rev-vdW-DF2 run on AlH(CH₃)₂ adsorbed on an Al/Ni-terminated NiAl(110) slab already carrying 1.2 iPr-amd per nm², 1.64 nm² cell, iPr-amd: N,N'-diisopropylacetamidinate (remark: this method missed its lab check on clean surfaces; the clean surface's cell may differ in width) finished: adsorption energy penalty vs. the clean surface (positive = weaker binding) = 0.05 eV
HSE06 ΔSCF on r2SCAN geometries run on amorphous In-Ga-Zn-O (In:Ga:Zn = 1:4:1), hydroxyl's O at interstitial H (charge -1; with two electrons trapped on metals) (remark: a learned potential made the glass; without the cell's charged background, about 0.2 eV higher per unit of positive charge; some sites may ionize in a larger cell; some sites aren't minima in HSE06; most sites include a lasting rearrangement of the glass; most sites are probably less stable than at charge +1) finished: avg. ΔBE(O 1s) (34 sites, vs. mean O BE of the defect-free film) = 0.98 eV, minimum ΔE_B(O 1s) over 34 sites, referenced to the mean for O in the defect-free film = -0.32 eV, O 1s chemical shift with respect to the average O 1s binding energy in the defect-free film, highest of 34 sites = 1.91 eV, O 1s XPS binding-energy shift from the element's average in the defect-free film (mean over the 7 sites 2-fold coordinated by Ga) = 1.23 eV, mean core-level binding-energy shift ΔE_B of O 1s (7 sites bonded to 1 In and 1 Ga, zero at the O average of the defect-free film) = 0.87 eV, mean core-level binding-energy shift ΔE_B of O 1s (4 sites bonded to 1 In and 2 Ga, zero at the O average of the defect-free film) = 1.13 eV
r²SCAN run on a-InGaO (In:Ga = 3:1), O atom (bonded to 2 In and 1 Ga; 3.23 Å from the defect) at interstitial H (charge -1; as H on metal; nearest metals In at 1.8 Å, In at 1.9 Å, Ga at 2.8 Å, In at 3.1 Å and In at 3.4 Å) (remark: not checked against measurements; a learned potential made the glass; usually not the lowest form at this charge; without the cell's charged background, about 0.2 eV higher per unit of positive charge; with the core hole its sign may differ) finished: ΔE_B(O 1s, initial state) with respect to the pristine-film O average = 0.11 eV, initial-state oxygen 1s core-electron binding energy minus that of the same atom without the defect = -0.16 eV
optB86b-vdW on r2SCAN geometries run on rhodium silicide (Pnma, #62), Ge diffusion via vacancies, Si-substitutional, in a pair with V_Si, axes chosen so that c > a > b (remark: the same calculation in r2SCAN missed its lab check) finished: activation energy of diffusion at a fixed vacancy concentration = 0.94 eV
LAK on r2SCAN geometries run on a-GaZnO (Ga:Zn = 2:1), O atom (bonded to 3 Ga; 3.88 Å from the defect) at an O vacancy holding two H (charge +2; as one H on metal and a hydroxyl; the missing O was bonded to 2 Ga and 1 Zn; nearest metals Ga at 1.7 Å, Zn at 2.0 Å, Ga at 2.5 Å, Zn at 2.9 Å and Ga at 3.1 Å) (remark: such values missed their lab check; a learned potential made the glass; includes a lasting rearrangement of the glass) finished: oxygen-17 quadrupolar coupling C_Q = 4.10 MHz
r2SCAN+rVV10//rev-vdW-DF2 run on chlorine transfer from adsorbed SiH₃Cl to the Si-terminated HfSi(210) surface (b < c < a setting) to form adsorbed SiH₃ (remark: the same calculation in rev-vdW-DF2 missed its lab check; it probably has a faster way to split) finished: energy barrier for the surface reaction from the adsorbed initial state = 0.03 eV, E_TS relative to the gas-phase reactant = -1.63 eV
r2SCAN ΔSCF run on ordered Hf₀.₅Zr₀.₅O₂ (Pc, #7), F_O–La_Hf center, polar orthorhombic phase, Hf and Zr in alternate (001) planes, charge -2, on the O site with 2 Zr at 2.04 to 2.16 Å and 1 Hf at 2.13 Å, atom: O with 2 Zr at 2.06 to 2.29 Å, 1 Hf at 2.18 Å and 1 La at 2.30 Å, 2.3 Å from the defect (remark: such values missed their lab check) finished: ΔE_B(O 1s) relative to the same site in the perfect lattice = -0.64 eV, O 1s XPS chemical shift vs. the mean of all oxygen sites in the defect-free crystal = -0.43 eV, O 1s initial-state CLS vs. the equivalent site in defect-free bulk = -0.58 eV, screening contribution to the O 1s binding-energy shift with respect to the corresponding site in the pristine crystal = -0.06 eV
r²SCAN run on amorphous Ga-Zn oxide (Ga:Zn = 1:5), O atom (bonded to 1 Ga and 3 Zn; 2.82 Å from the defect) at an O vacancy holding one H (charge +1; as H on metal; the missing O was bonded to 2 Ga and 1 Zn; nearest metals Ga at 1.7 Å, Zn at 2.0 Å, Ga at 2.9 Å, Zn at 3.1 Å and Ga at 3.4 Å) (remark: such values missed their lab check; a learned potential made the glass) finished: oxygen-17 quadrupolar coupling C_Q = -3.33 MHz, quadrupolar asymmetry parameter η_Q = 0.22
CCSD(T)//ωB97X-D3(BJ) run on dissociative ionization of gaseous FeCl(CO)₃ by electron impact to give FeCl(CO)₂ + CO⁺ + 2 e⁻ (remark: not checked against measurements; some of this molecule's thresholds have a large triples correction; a ground state's spin is unsure) finished: 0 K thermochemical limit for the reaction = 14.97 eV
RPBE run on germanium diffusion along the CSL heterointerface of Ru(0001) and Ti-terminated TiN(111), coincidence-site match of 16:13 surface cells, θ = 13.9°, TiN strain 0.3%, 0.3% (remark: the same calculation in r2SCAN missed its lab check; an idealized interface) finished: activation enthalpy of diffusion in the [21̄1̄0] direction, including any defect formation enthalpy = 3.34 eV, activation enthalpy of diffusion in the [011̄0] direction, including any defect formation enthalpy = 3.34 eV, activation energy difference relative to bulk diffusion, along the easiest direction = -0.82 eV, minimum Q_gb plus segregation energy, relative to lattice diffusion = -1.46 eV
vdW-DF2 run on MoCl₅ on θ-TaN(0001) capped by one full layer of NH standing in for the next N layer, 1.12 intact molecules per nm² (remark: not checked against measurements; an idealized termination) finished: adsorption energy (negative if bound) = -1.69 eV
HSE06 run on alpha-aluminum oxide (R3̄c, #167), point defect La_Al, ground-state structure at each charge state q (remark: not checked against measurements) finished: (+/0) defect level above the top of the valence band = 0.78 eV, rate of change with pressure of E_T − E_V for the (+1/0) level = -4 meV/GPa, pressure coefficient of E_C − ε(+1/0) = 55 meV/GPa